Computed values

* gas-phase reaction NbCl4F + HF → NbCl3F2 + HCl: transition-state theory with Eckart tunneling on CCSD(T)//ωB97X-D3(BJ) (remark: the same calculation in ωB97M-V missed its lab check on rates; its basis overbinds saddles with such heavy atoms, so the barrier is probably too low) log₁₀ of the rate coefficient in cm³ molecule⁻¹ s⁻¹ at 100 °C in the high-pressure limit -14.2, log₁₀ of the rate coefficient in cm³ molecule⁻¹ s⁻¹ at 200 °C in the high-pressure limit -13.9, log₁₀ of the rate coefficient in cm³ molecule⁻¹ s⁻¹ at 300 °C in the high-pressure limit -13.6, log₁₀ of the rate coefficient in cm³ molecule⁻¹ s⁻¹ at 400 °C in the high-pressure limit -13.5
* zinc adatom on copper (100): r2SCAN+rVV10 (remark: this method missed its lab check on metal adatoms) adatom binding energy relative to the free atom (negative = bound) -1.720 eV
* adsorbed Pt monomer on ML 1T-HfS2: r2SCAN+rVV10 shortest adatom–S bond length at the global-minimum site 2.33 Å, height h at the preferred adsorption site, above the top atom of the clean surface 0.55 Å, atoms-in-molecules (AIM) charge at the lowest-energy site -0.20 e, adatom spin moment magnitude (Hirshfeld) at the preferred adsorption site 0.00 Bohr magnetons
* clean (111) surface of Rh, reaction WF6 → WF5* + F* (dissociative adsorption), surface supercell of 0.99 nm²: rev-vdW-DF2//r2SCAN+rVV10 (remark: not checked against measurements; its electronic state is in doubt; r2SCAN+rVV10's magnetism here may be an artefact) adsorption energy prior to reaction, negative for binding -0.04 eV, overall reaction energy, from the separated reactants to the product 0.20 eV, energy of reaction from isolated reactants to product, at the best site identified -0.06 eV
* layered hexagonal (held flat) AlN with Mg on 16.7% of the cation sites and Ti on 16.7% of the cation sites, clamped to the wurtzite phase's (0001) plane at +1% biaxial strain, one quasi-random Al32Mg8Ti8N48 cell: r2SCAN+rVV10 cell volume normalized per cation site 19.55 Å^3, ratio of lattice constants c/a 1.355, (σxx + σyy)/2 with z along the plane normal, tensile positive -22.9 GPa
* α-Al2O3 (R-3c), interstitial Ag, charge +2, spin 1/2, about Ci symmetry, nucleus: O with 4 Al at 1.92 to 2.10 Å and 1 Ag at 2.07 Å, 2.07 Å from the atom with the most spin, mean of 4 alike: HSE isotropic hyperfine parameter a for ¹⁷O -39.7 MHz, axial component of the ¹⁷O hyperfine tensor, (A∥ − A_iso)/2 -24.2 MHz, Voronoi atomic spin population ρ 0.133 electrons, s-orbital spin population in the atom's PAW sphere 0.006 electrons, integrated p spin density inside the atomic PAW sphere 0.118 electrons
* cubic indium sesquioxide, vacancy-Zn pair (V_In–Zn_In), 6-fold O-coordinated In site (mean distance 2.18 Å) and 6-fold O-coordinated In site (mean distance 2.19 Å), total magnetic moment 2 μB for q = 0 and 1 μB for q = -1: HSE (remark: such energies were too low in their lab check) vertical optical transition energy for electron ionization at q = -1 2.29 eV
* gas-phase protolysis Ta((CH3)3CN)(N(CH3)2)3 + (CH3)3CNH2 → Ta((CH3)3CNH)((CH3)3CN)(N(CH3)2)2 + HN(CH3)2: PBE0-D3(BJ)//ωB97X-D3(BJ) (remark: the same calculation in ωB97M-V missed its lab check on activation energies) activation enthalpy at 298 K relative to the separated reactants on the singlet surface 7.3 kJ mol⁻¹
* WCl5 adsorbed on α-cristobalite SiO2(101) with 4.9 F per nm², coverage 0.61 per nm², intact: rev-vdW-DF2//r2SCAN+rVV10 (remark: not checked against measurements) adsorption energy, defined as E(adsorbate/surface) − E(surface) − E(free adsorbate) -0.33 eV
* single gas-phase pair of neutral Hf and Tl atoms, lowest-lying state found, measured from the free-atom dissociation limit: scalar-relativistic LDA (remark: not checked against measurements) potential energy of interaction with the atoms 0.45 Å apart 7688.1 eV, potential energy of interaction with the atoms 0.5 Å apart 5387.6 eV, potential energy of interaction with the atoms 0.6 Å apart 2746.1 eV, potential energy of interaction with the atoms 0.7 Å apart 1514.7 eV, potential energy of interaction with the atoms 0.8 Å apart 873.6 eV, potential energy of interaction with the atoms 0.9 Å apart 521.6 eV
* CH3CH2I(ads) → CH2CH2I(ads) + H(ads) on Mo(110) at a Br precoverage of 5.3 nm⁻², A = 1.12 nm²: rev-vdW-DF2 (remark: this method missed its lab check on clean surfaces' barriers; the layer rearranges into a higher form than its reference, and a lower one may exist; the clean surface's value is doubtful; the saddle is mainly another motion than the bond's breaking; further bonds break past the saddle) transition-state energy relative to that on the clean surface, both referenced to the gas phase 0.78 eV
* CHCC(CH)O adsorbed on the Ir(100) surface: rev-vdW-DF2 (remark: this method missed its lab check) formation energy relative to CH4(g), H2O(g) and H2(g) 3.83 eV
* W in place of Si at the coincidence-lattice heterointerface of C54 TiSi2(001) and body-centred cubic Ta(110), substituting for Si 0.9 Å from the interface plane, one solute atom per 1.18 nm², matched at 6:15 surface cells, rotated by 10.7°, Ta strained by 1.6% and 0.2%, with a the shortest axis and c the longest: r²SCAN (remark: not checked against measurements; an idealized interface, with no sites tried inside the Ta) energy of the segregated solute minus that of the solute on a substitutional site in bulk TiSi2 -1.20 eV
* gaseous RuH2(PF3)4, name: dihydridotetrakis(trifluorophosphine)ruthenium: G0W0@ωB97X-D3(BJ)//ωB97X-D3(BJ) (remark: not checked against measurements) binding energy of occupied level 13, counted from the highest, with levels of like energy grouped 22.9 eV, binding energy of occupied level 14, counted from the highest, with levels of like energy grouped 38.7 eV, binding energy of occupied level 15, counted from the highest, with levels of like energy grouped 40.2 eV
* a-InZnO (In:Zn = 5:1), In atom (bonded to 5 O; to 6 O without the defect; 3.60 Å from the defect) at interstitial H (charge -1; as a hydroxyl; nearest metals In at 2.4 Å, Zn at 2.5 Å, In at 2.7 Å, In at 2.9 Å and In at 2.9 Å): LAK on r2SCAN geometries (remark: such values missed their lab check, which had only other elements; a learned potential made the glass; it may ionize in a larger cell; metals trap two of the electrons, and in HSE06 such forms are almost never as stable as charge +1; the sign means little, as η is near 1) QCC C_Q for In-115 88 MHz
* gaseous MoFCl4, name: tetrachlorofluoromolybdenum: binary-encounter-Bethe (BEB) theory on G0W0 levels//ωB97X-D3(BJ) (remark: not checked against measurements) maximum total ionisation cross section by electron impact 19.0 Å², electron energy at the ionization cross section maximum 74 eV
* polar orthorhombic (Pca21) HfO2 with La on 3.12% of the cation sites and V on 3.12% of the cation sites, stress-free, one quasi-random Hf30LaVO64 cell: GGA-PBEsol (remark: not checked against measurements) mean high-frequency relative permittivity 5.28
* amorphous In-Zn oxide (In:Zn = 1:3), Zn atom (neighbours O at 1.88, 1.90 and 1.96 Å; nearest metal Zn at 2.58 Å; 2.14 Å from the defect) with the most spin in its sphere at an O vacancy holding one H (charge 0; as H on metal; the missing O was bonded to 1 In and 3 Zn; nearest metals Zn at 1.6 Å, In at 2.1 Å, Zn at 2.1 Å, Zn at 2.1 Å and Zn at 3.1 Å): HSE06 on r2SCAN geometries (remark: a learned potential made the glass; it may ionize in a larger cell; this form is never the stable one in HSE06) s-orbital spin population in the atom's PAW sphere 0.034 electrons, p component of the local spin magnetization in the PAW sphere 0.049 electrons, d-orbital spin population in the atom's PAW sphere 0.010 electrons
* amorphous phase of In-Ga-Zn-O with 2:1:2 cation stoichiometry, H atom (of a hydroxyl; nearest O at 1.000 and 1.70 Å; its O has Ga at 1.82 Å (which has 4 O), Zn at 1.99 Å (4 O)) at interstitial H (charge -1; as a hydroxyl; nearest metals Ga at 2.3 Å, Zn at 2.4 Å, In at 2.9 Å, Zn at 3.1 Å and In at 3.3 Å): r²SCAN (remark: such values missed their lab check, which had only other elements; a learned potential made the glass; the structure isn't a minimum in HSE06; metals trap two of the electrons, and in HSE06 such forms are almost never as stable as charge +1; includes a lasting rearrangement of the glass) electric quadrupole coupling constant C_Q of the ²H nucleus 0.193 MHz, quadrupolar asymmetry 0.17
* crystalline silicon (Fd-3m) with 3.9×10²⁰ cm⁻³ of beryllium impurities occupying 0.781% of the lattice sites, periodic neutral impurities, r2SCAN lattice of the undoped host, spin-orbit coupling neglected: TASK on r2SCAN geometries (remark: the same calculation in HSE06 missed its lab check) calculated ΔEg on doping (host-like band edges) -0.107 eV
* Y on the Al site of an amorphous Al2O3 film stacked between Ru(0001) electrodes, distance to the outermost electrode plane 2.4 Å, interface 1, neighbours: 3 O, 2 Ru, sheet density 10.5×10¹³ cm⁻²: GGA-PBEsol (remark: one site in one model; only its sign was checked against measurements) ΔΦB,n (> 0 when the effective work function increases) -0.02 eV
* second intermediate of Si–Si bond scission in Si(OH)3–SiH2SiH3 (Si cluster model) by aqueous F⁻, 3 further explicit waters, etchant at 1 mol/L, associative path; at this point: with the bond broken and a new group on the center: B3LYP-D4/C-PCM Si–Si distance to the leaving group 4.047 Å, new-bond length d(Si–F) 1.616 Å, new bond–leaving group bond angle 155 degrees
* w-aluminium nitride, Li dopant on an Al site (Li_Al), charge -1, spin 1/2, about C3v symmetry, nucleus: N with 4 Al at 1.89 to 1.91 Å, 2.88 Å from the atom with the most spin, mean of 3 alike: HSE isotropic ¹⁴N hfcc 3.63 MHz, nitrogen-14 anisotropic hyperfine parameter (A∥ − a)/2 2.38 MHz, ¹⁴N quadrupole coupling constant e²qQ/h 0.19 MHz, η_EFG 0.40, Voronoi atomic spin population ρ 0.041 electrons, s-orbital spin population in the atom's PAW sphere 0.002 electrons
* initially bare monoclinic HfO2(-111), then modified (O replaced by 2 Br: 3.1 per nm²), recoil ejection of HfBr from the surface, kick along the outward normal to the group HfBr as a whole with ligands that it shared with its neighbours, which has 4 Hf-O, 1 Hf-Br and 1 Br-Hf bonds to the surface and whose Hf lies 2.50 Å below the highest atom, 1.31 nm² cell at 0 K, one trajectory after a recoil of 27.44 eV: r2SCAN molecular dynamics polar emission angle of HfBrO2 on clearing the surface 27 degrees, lateral kinetic energy of HfBrO2 as it clears the surface 0.92 eV, rovibrational kinetic energy of HfBrO2 as it clears the surface 2.43 eV, slab kinetic energy as HfBrO2 clears the surface 3.49 eV, largest displacement of any substrate atom when the HfBrO2 fragment breaks free of the surface 0.73 Å